TaMoRu3Pt3 [P-6m2] by PBEsol -> density of states within about 0.4 eV of the Fermi level 0.611 states/eV per atom
CaGa2SiN4 [I-42m], neutral Si vacancy, 32-atom cell, from the pure elements by r2SCAN -> formation energy 11.10 eV
Zr2TiCN2 [P3m1], Mo substituting for Zr (next to 3 C and 3 N), 12.5% Mo by MGGAC -> density of states within about 0.4 eV of the Fermi level 0.306 states/eV per atom
Ti10PtSb5 [I422], neutral Ti_Sb defect (next to 2 Pt and 8 Ti), 32-site supercell by HSE06 -> density of states within about 0.4 eV of the Fermi level 0.543 states/eV per atom